Computed values

Crystal; Symmetry; Case; Method; Calculated band gap [eV]; experiment
tetragonal Zr4TiIn3; I4/mmm; (100) surface plane, 8.7 Å slab; HSE03; 0.00; -
tetragonal YHf4Ru5; P4/mmm; (110) surface plane, 9.1 Å slab; HISS; 0.00; -
hexagonal Hf3Pt2NiAl3; P-62m; (10-10) surface plane, 6.1 Å slab; HSE; 0.00; -
La3SeO3; R-3; -; HSE; 0.72; -
cubic Ti8Mo4Ni3Rh; Pm-3m; -; MS-PBEl; 0.00; -
monoclinic PbSnS2; P21/c; 2D sheet, 1L nanosheet; r²SCAN; 1.99; bulk PbSnS2 (Pnma): optical gap 1.05 eV
trigonal Mn2Rh3Ge; P-3m1; (11-20) surface plane, 8.5 Å slab; WC; 0.00; -
HfSn2SiO8; Immm; (001) surface, 10.0 Å film; HSE03; 2.93; -
orthorhombic In4PAs3; Pmn21; (010) surface plane, 17.1 Å slab; HSE; 1.15; -
hexagonal Sc6RuP2; P-62m; -; r²SCAN; 0.00; -
rhombohedral CoPt3Se8; R-3m; -; SG4; 0.00; -
Pt2Pd3Cu; P4/mmm; -; HSE; 0.00; -
cubic RhPtNiGa; F-43m; (110) surface plane, 4.2 Å slab; HSE; 0.00; -
CoPt2Ni; Pmm2; -; OFR2; 0.00; -
orthorhombic BaHOBr; Pnma; (010) surface plane, 6.5 Å slab; HSE; 5.22; -
NaLiO2; P63/mmc; (11-20) surface, 4.9 Å film; GGA-PBEsol; 1.61; -